Computed values

r2SCAN with spin–orbit coupling run on Sb2SeS2 [R-3m], n-type conduction (remark: The undoped crystal's own electrons and holes change the coefficient by 10 μV/K or more up to 10¹⁸ per cm³ at 600 K and up to 10¹⁹ at 900 K, and the second set's often at heavier doping and lower temperature too. Those values hang on the gap, and on giving electrons and holes the same relaxation time. r2SCAN usually makes a gap too narrow. HSE06 gives these bands a gap of 0.76 eV) finished: thermopower S with 1e+18 carriers/cm³ at 300 K = -373 uV/K, thermopower S with 1e+19 carriers/cm³ at 300 K = -191 uV/K, thermopower S with 1e+20 carriers/cm³ at 300 K = -54 uV/K
HSE06 with spin–orbit coupling run on NaAlH4 (sodium tetrahydroaluminate) [I4_1/a], mobile holes (h⁺) finished: thermopower S with 1e+18 carriers/cm³ at 300 K = 755 uV/K, thermopower S with 1e+19 carriers/cm³ at 300 K = 557 uV/K, thermopower S with 1e+20 carriers/cm³ at 300 K = 359 uV/K, thermopower S with 1e+21 carriers/cm³ at 300 K = 168 uV/K
r2SCAN with spin–orbit coupling run on AgGaSnTe4 [I-4], mobile holes (h⁺) (remark: The undoped crystal's own electrons and holes change the coefficient by 10 μV/K or more up to 10¹⁹ per cm³ at 900 K, and the second set's often at heavier doping and lower temperature too. Those values hang on the gap, and on giving electrons and holes the same relaxation time. r2SCAN usually makes a gap too narrow. HSE06 gives these bands a gap of 0.96 eV) finished: thermopower S with 1e+18 carriers/cm³ at 300 K = 324 uV/K, thermopower S with 1e+19 carriers/cm³ at 300 K = 162 uV/K, thermopower S with 1e+20 carriers/cm³ at 300 K = 92 uV/K, thermopower S with 1e+21 carriers/cm³ at 300 K = 44 uV/K
r2SCAN with spin–orbit coupling run on SrZrSe3 (strontium zirconium selenide) [Pnma], mobile holes (h⁺) (remark: The undoped crystal's own electrons and holes change the coefficient by 10 μV/K or more up to 10¹⁸ per cm³ at 600 K and up to 10¹⁹ at 900 K, and the second set's often at heavier doping and lower temperature too. Those values hang on the gap, and on giving electrons and holes the same relaxation time. r2SCAN usually makes a gap too narrow. HSE06 gives these bands a gap of 0.69 eV) finished: thermopower S with 1e+18 carriers/cm³ at 300 K = 397 uV/K, thermopower S with 1e+19 carriers/cm³ at 300 K = 208 uV/K, thermopower S with 1e+20 carriers/cm³ at 300 K = 72 uV/K, thermopower S with 1e+21 carriers/cm³ at 300 K = 26 uV/K